DFT results

Mg2Hg3Te5 in I-4m2, +1.6% biaxial strain in the (001) plane; PBEsol; E(ε) − E(0): 1.962 meV per atom; mean biaxial stress (tension positive): 0.572 GPa
Hf3Si3N8 in C2, +1% biaxial strain in the (001) plane, other dimensions held; PBEsol; E(ε) − E(0): 2.840 meV per atom; mean biaxial stress (tension positive): 4.101 GPa
Al$_5$Ni$_4$Ti in P4/mmm, no. 123, +2% biaxial strain in the (001) plane; MEAM (force field) (remark: doubtful: it relaxed to a cell whose proportions differ from the given one's by over 8%); E(ε) − E(0): 5.482 meV per atom; mean biaxial stress (tension positive): 3.550 GPa
PuGa2 in P6/mmm, +2.25% biaxial strain in the (11-20) plane, other dimensions held; SevenNet-l3i5 (machine-learned potential); E(ε) − E(0): 15.16 meV per atom; mean biaxial stress (tension positive): 5.187 GPa
C$_8$H$_{16}$N$_2$O$_8$S$_2$ in P$\bar{1}$, no. 2, -1% uniaxial strain along [001]; r2SCAN+D3(BJ); E(ε) − E(0): 0.001 meV per atom; tension-positive uniaxial stress: -0.187 GPa
HfS$_2$Se$_4$Zr$_2$ in P3m1, no. 156, +0.75% biaxial strain in the (0001) plane; rVV10; E(ε) − E(0): 1.133 meV per atom; mean biaxial stress (tension positive): 0.991 GPa
antifluorite CMg$_2$, +1% uniaxial strain along [111]; PBEsol+D3(BJ); E(ε) − E(0): 0.595 meV per atom; tension-positive uniaxial stress: 1.540 GPa
stannite-type Cu$_2$GeSe$_4$Zn, +0.75% biaxial strain in the (110) plane; r2SCAN; E(ε) − E(0): 0.952 meV per atom; mean biaxial stress (tension positive): 0.926 GPa
kyanite (Al$_2$O$_5$Si), +3% uniaxial strain along [010], other dimensions held; r2SCAN (remark: doubtful: two programs disagree under PBEsol); E(ε) − E(0): 9.005 meV per atom
Hg$_3$Mg$_2$Te$_7$Zn$_2$ in R3m, no. 160, -1.5% biaxial strain in the (10-10) plane; PBEsol; E(ε) − E(0): 3.098 meV per atom; mean biaxial stress (tension positive): -1.006 GPa
ordered In$_{0.8}$Al$_{0.1}$Ga$_{0.1}$P$_{0.6}$Sb$_{0.4}$ in C2, no. 5, +4.5% shear strain between [100] and [010]; r2SCAN; E(ε) − E(0): 6.763 meV per atom; tangential stress: 1.716 GPa
CSi$_4$Sn$_3$ in Pmm2, no. 25, +2% biaxial strain in the (001) plane, other dimensions held; GFN1-xTB (tight binding); E(ε) − E(0): 8.986 meV per atom; mean biaxial stress (tension positive): 3.305 GPa
K2NiF4-type Ca$_2$GeO$_4$, +0.5% uniaxial strain along [110]; vdW-DF-cx; E(ε) − E(0): 0.193 meV per atom; tension-positive uniaxial stress: 1.022 GPa
kesterite Cu$_2$Se$_4$SnZn in I$\bar{4}$, no. 82, +2.25% biaxial strain in the (110) plane, other dimensions held; r2SCAN; E(ε) − E(0): 10.09 meV per atom; mean biaxial stress (tension positive): 3.025 GPa
Ba$_2$BiCu$_4$Sn$_3$ in P$\bar{4}$m2, no. 115, +2% biaxial strain in the (100) plane; r2SCAN; E(ε) − E(0): 5.608 meV per atom; mean biaxial stress (tension positive): 1.845 GPa
PoZn in P6$_3$mc, no. 186, +3% biaxial strain in the (0001) plane, other dimensions held; r2SCAN0; E(ε) − E(0): 17.61 meV per atom; mean biaxial stress (tension positive): 3.196 GPa
SrIn2O4 in Ama2, +1.5% biaxial strain in the (001) plane, other dimensions held; PET-OMAD-S+D3(BJ) (machine-learned potential); E(ε) − E(0): 3.128 meV per atom; mean biaxial stress (tension positive): 1.905 GPa
GeInP in P3m1, no. 156, +1.5% biaxial strain in the (0001) plane; PET-OMat-S (machine-learned potential); E(ε) − E(0): 4.425 meV per atom; mean biaxial stress (tension positive): 1.792 GPa
stibnite S$_3$Sb$_2$ in Pnma, no. 62, +2.25% shear strain between [001] and [010]; SevenNet-0+D3(BJ) (machine-learned potential); E(ε) − E(0): 0.953 meV per atom; tangential stress: 0.591 GPa
chalcopyrite BCuSe$_2$ in I$\bar{4}$2d, no. 122, -4.5% biaxial strain in the (001) plane; PET-MAD-S 1.6+D3(BJ) (machine-learned potential); E(ε) − E(0): 32.18 meV per atom; mean biaxial stress (tension positive): -7.271 GPa
B20 CoSi, +1.5% biaxial strain in the (110) plane; N12; E(ε) − E(0): 5.730 meV per atom; mean biaxial stress (tension positive): 5.806 GPa
YRhH6 in R-3m, -3% uniaxial strain along [0001], other dimensions held; SevenNet-0 (machine-learned potential); E(ε) − E(0): 3.646 meV per atom; tension-positive uniaxial stress: -4.545 GPa
Hf6NiGa2 in P-62m, -1.5% uniaxial strain along [0001]; PBEsol (remark: doubtful); E(ε) − E(0): 2.247 meV per atom
Ag$_4$Ba$_2$PSn$_3$ in P$\bar{4}$m2, no. 115, +4.5% shear strain between [110] and [001]; SevenNet-0 (machine-learned potential); E(ε) − E(0): -0.403 meV per atom; tangential stress: 0.128 GPa